[r²SCAN] Na/B co-substituted wurtzite ZnO with cation-site fractions of 8.33% Na and 8.33% B, cell and ions relaxed to zero stress, single Zn40Na4B4O48 SQS cell (remark: the same calculation in r2SCAN+rVV10 missed its lab check): high-frequency dielectric constant perpendicular to the c axis = 3.96, optical dielectric constant along the c-axis = 4.03
[LDA] Li/Y co-substituted wurtzite ZnO with cation-site fractions of 8.33% Li and 8.33% Y, cell and ions relaxed to zero stress, single Zn40Li4Y4O48 SQS cell (remark: the same calculation in r2SCAN+rVV10 missed its lab check): high-frequency dielectric constant perpendicular to the c axis = 4.61, optical dielectric constant along the c-axis = 4.65
[r²SCAN] Be/Si co-substituted wurtzite GaN with cation-site fractions of 4.17% Be and 4.17% Si, cell and ions relaxed to zero stress, single Ga44Be2Si2N48 SQS cell (remark: the same calculation in r2SCAN+rVV10 missed its lab check): high-frequency dielectric constant perpendicular to the c axis = 5.28, optical dielectric constant along the c-axis = 5.44
[r²SCAN] Mg/Hf co-substituted wurtzite GaN with cation-site fractions of 16.7% Mg and 16.7% Hf, (0001) epitaxial film, 0% biaxial strain, alloy modeled by one Ga32Mg8Hf8N48 SQS (remark: the same calculation in r2SCAN+rVV10 missed its lab check): high-frequency dielectric constant perpendicular to the c axis = 5.55, optical dielectric constant along the c-axis = 5.74
[r²SCAN] wurtzite Al0.67Sc0.33N with Ca on 4.17% of the cation sites and Hf on 4.17% of the cation sites, stress-free, one quasi-random Al28Sc16Hf2Ca2N48 cell (remark: the same calculation in r2SCAN+rVV10 missed its lab check): high-frequency dielectric constant perpendicular to the c axis = 5.11, optical dielectric constant along the c-axis = 5.36